Simulation summary

- W2HfTiSi2Ge6 [C2]: LDA (remark: doubtful: it includes the strain energy of another functional's geometry) ΔEf -0.27 eV per atom
- Ga4Al3P7 [I-4m2]: r²SCAN+D4 ΔEf -0.61 eV per atom
- CoCuSnBi [P3m1]: BEEF-vdW (remark: doubtful: it includes the strain energy of another functional's geometry) ΔEf 0.13 eV per atom
- Y₃Sc₂ [R-3m]: HSE06 (remark: doubtful: it includes the strain energy of another functional's geometry) ΔEf 0.10 eV per atom
- Nb₂CSi [P6₃/mmc]: HSE06 (remark: doubtful: it includes the strain energy of another functional's geometry) ΔEf -0.69 eV per atom
- Sc8BiSbTe6 [Immm]: r2SCAN ΔEf -1.22 eV per atom
- FeCo3N4 [P-43m]: RPA@r²SCAN ΔEf 0.27 eV per atom
- Co₄Ga₃Al [P4/mmm]: SevenNet-0 (machine-learned potential) ΔEf -0.39 eV per atom
- Ta₅Nb₃O₁₂ [P1]: HSE06 ΔEf -2.54 eV per atom
- Sc₂FeSi₂ [C2/m]: PBEsol ΔEf -0.85 eV per atom
- Ca6AgGa5 [Cmmm]: PBEsol ΔEf -0.43 eV per atom
- Ba₂CuZn [P6₃/mmc]: BEEF-vdW (remark: doubtful: it includes the strain energy of another functional's geometry) ΔEf -0.17 eV per atom
- Cd₅S₂Se₂Te [Cm]: PET-OMAD-S (machine-learned potential) ΔEf -0.54 eV per atom
- Mg₈Ag₆AlGa [I4/mmm]: r²SCAN+rVV10 ΔEf -0.15 eV per atom
- Sb₄CuNiC₂S₄ [Cm]: PBEsol ΔEf 0.35 eV per atom
- ZrCuGeAs [P4/nmm]: HSE06 (remark: doubtful: it includes the strain energy of another functional's geometry) ΔEf -0.72 eV per atom
- NbO₂ [P-1]: r2SCAN ΔEf -2.76 eV per atom; vs experiment: NbO2 (I41/a): formation enthalpy -812 kJ/mol (298 K)
- Mg₆Pd₂AlGa [Pmm2]: optB88-vdW (remark: doubtful: it includes the strain energy of another functional's geometry) ΔEf -0.39 eV per atom
- Ru4Cu3Al7 [P4/mmm]: HSE06 ΔEf -0.69 eV per atom
- Pd2CoNiSb8 [P-1]: r²SCAN+rVV10 ΔEf -0.22 eV per atom
- V₉Ir [C2/m]: PBEsol ΔEf -0.23 eV per atom
- Hf₄Ni₂AsP [P-1]: PBEsol ΔEf -0.94 eV per atom
- TiTa₅Pt₂ [P-4m2]: LDA ΔEf -0.51 eV per atom
- InAl3SbAs3 [P1]: LDA (remark: doubtful: it includes the strain energy of another functional's geometry) ΔEf -0.33 eV per atom
- HfZr₃S₈ [R-3m], 2D sheet, 1-layer slab: r²SCAN+D3(BJ) ΔEf -1.79 eV per atom
- Cd₆Sn₂S₄TeSe₃ [Fmm2]: r2SCAN ΔEf -0.56 eV per atom
- CrCdO₆I [P312]: r²SCAN+rVV10 (remark: not the ground state; doubtful: it includes the strain energy of another functional's geometry) ΔEf -1.29 eV per atom
- Ba₂Rh [P-3m1]: r2SCAN ΔEf -0.19 eV per atom
- Cu8In [I4/mmm]: r²SCAN+D3(BJ) ΔEf 0.02 eV per atom
- Ta₆NbCo₆ [R-3m]: PBEsol ΔEf -0.27 eV per atom
- YPdZn [P-62m]: AM05 (remark: doubtful: it includes the strain energy of another functional's geometry) ΔEf -0.71 eV per atom
- Pt10In5Ga [P2/m]: GAM ΔEf -0.53 eV per atom